Calculated properties

## slab model of the tetragonal Hf0.5Zr0.5O2 (110) surface (P42/nmc, free-standing, 6 cation layers), indexed using lattice parameters 3.6, 3.6 and 5.2 Å, Hf planes alternating with Zr planes, 1 additional peroxidic O per 26 Å² on each of the two surfaces
r²SCAN+rVV10 results
remark: not checked against measurements; it may have no barrier to the lower form; only metastable
surface stress f along the 5.06 Å cell axis (f > 0 for tension): 3.48 N/m
surface stress σ_s perpendicular to the 5.06 Å cell vector (negative if compressive): 4.99 N/m
magnitude of the shear component of the surface stress along the 5.06 Å axis: 0.11 N/m